tetragonal TiHf<sub>3</sub>CN<sub>3</sub> (space group P4mm) by PBEsol+DMFT → largest lasting moment of a d shell in the paramagnet 0.123 μB, largest instantaneous moment of a d shell 1.453 μB, mass enhancement of the quasiparticles 1.089
trigonal Pd<sub>9</sub>VTa<sub>2</sub> (space group P-3m1) by PBEsol+DMFT → largest lasting moment of a d shell in the paramagnet 3.182 μB, largest instantaneous moment of a d shell 3.365 μB
antiperovskite tetracobalt nitride, -3% equibiaxial strain in (111) by PBEsol+DMFT → largest lasting moment of a d shell in the paramagnet 1.685 μB, largest instantaneous moment of a d shell 1.905 μB, mass enhancement of the quasiparticles 3.067
VPd2Cu (space group P4/mmm) by PBEsol+DMFT → largest lasting moment of a d shell in the paramagnet 0.808 μB, largest instantaneous moment of a d shell 2.128 μB, mass enhancement of the quasiparticles 1.515
cubic Ir<sub>3</sub>Cr (space group Pm-3m), -0.75% equibiaxial strain in (110) by PBEsol+DMFT → largest lasting moment of a d shell in the paramagnet 1.014 μB, largest instantaneous moment of a d shell 2.261 μB, mass enhancement of the quasiparticles 1.708
trigonal HgMn<sub>5</sub>S<sub>2</sub>Te<sub>4</sub> (space group P3m1) by PBEsol+DMFT (remark: not the ground state) → largest lasting moment of a d shell in the paramagnet 4.846 μB, largest instantaneous moment of a d shell 4.862 μB
rhombohedral Pd<sub>2</sub>AuLa (space group R3m) by PBEsol+DMFT → largest lasting moment of a d shell in the paramagnet 0.019 μB, largest instantaneous moment of a d shell 0.675 μB, mass enhancement of the quasiparticles 1.019
tetragonal VTa<sub>5</sub> (space group P4/mmm), uniaxial [110] strain of -3% by PBEsol+DMFT → largest lasting moment of a d shell in the paramagnet 0.561 μB, largest instantaneous moment of a d shell 1.920 μB, mass enhancement of the quasiparticles 1.147
orthorhombic CuBa<sub>2</sub>O<sub>3</sub> (space group Immm), uniaxial [001] strain of +0.5% by PBEsol+DMFT → largest lasting moment of a d shell in the paramagnet 0.053 μB, largest instantaneous moment of a d shell 0.688 μB, mass enhancement of the quasiparticles 1.198
orthorhombic RhYC<sub>2</sub> (space group Amm2), uniaxial [010] strain of +1% by PBEsol+DMFT → largest lasting moment of a d shell in the paramagnet 0.000 μB, largest instantaneous moment of a d shell 1.250 μB, mass enhancement of the quasiparticles 1.047
monoclinic AuAg<sub>2</sub>Pd<sub>3</sub>O<sub>6</sub> (space group P2/m) by PBEsol+DMFT → largest lasting moment of a d shell in the paramagnet 0.020 μB, largest instantaneous moment of a d shell 0.856 μB, mass enhancement of the quasiparticles 1.015
CaTi2Cu3 (space group P4/mmm) by PBEsol+DMFT → largest lasting moment of a d shell in the paramagnet 0.489 μB, largest instantaneous moment of a d shell 1.734 μB, mass enhancement of the quasiparticles 1.366
WVS2Te2 (space group P-6m2) by PBEsol+DMFT → largest lasting moment of a d shell in the paramagnet 0.639 μB, largest instantaneous moment of a d shell 1.877 μB, mass enhancement of the quasiparticles 1.375
cubic PtMn<sub>3</sub> (space group Pm-3m) by PBEsol+DMFT → largest lasting moment of a d shell in the paramagnet 1.418 μB, largest instantaneous moment of a d shell 2.472 μB, mass enhancement of the quasiparticles 3.082
HfCoAl5 (space group P4/mmm) by PBEsol+DMFT → largest lasting moment of a d shell in the paramagnet 0.069 μB, largest instantaneous moment of a d shell 1.298 μB, mass enhancement of the quasiparticles 1.072
ε-titanium monoxide by PBEsol+DMFT → largest lasting moment of a d shell in the paramagnet 0.024 μB, largest instantaneous moment of a d shell 1.476 μB, mass enhancement of the quasiparticles 1.215